DFT results

Within DFT-LDA, a nanosheet of HfSe8SnTa2 in P2/m (1 monolayer) is found to have an E_vac − EF of 5.47 eV.
Within hybrid DFT (HSE06), a neutral V_Al center (4-fold site) in Al2Ca2Ga in C2/m (30-atom supercell, referenced to the pure elements) (remark: doubtful: it includes the strain energy of another functional's geometry) is found to have an E_form of 1.32 eV.
Within DFT (PBEsol), S3Zr2 in P-31c is found to have a density of states within about 0.4 eV of the Fermi energy of 0.420 states/eV per atom.
The (110) surface of In3Te in P4/mmm (8.3 Å film) was studied in DFT (r2SCAN) (remark: doubtful), where its density of states within about 0.2 eV of the Fermi energy equals 0.267 states/eV per atom.
A neutral V_Zn center in LiRbSe2Zn in I-4m2 (25-site supercell) was studied in DFT (PBEsol) (remark: doubtful: the moment doesn't fit the electron count, so bands are partly filled on this k-mesh), where its total spin magnetic moment of the cell equals 1.205 Bohr magnetons and its maximum spin magnetic moment on a single atom equals 0.098 Bohr magnetons.
A neutral Zn_Cd center in CdTe4Zn3 in P-4m2 (32-site supercell) was studied in hybrid DFT (HSE06), where its computed maximum gap around the Fermi energy equals 1.947 eV and its computed highest occupied to lowest unoccupied eigenvalue gap equals 1.947 eV.
A neutral Pd vacancy (6-fold site) in Pd7ZnAs2Te2 in I4/mmm (24-atom cell) was studied in DFT (PBEsol), where its density of states within about 0.4 eV of the Fermi energy equals 0.492 states/eV per atom.
BiCdCu in F-43m was studied in DFT (PBEsol), where its computed Eg equals 0.00 eV.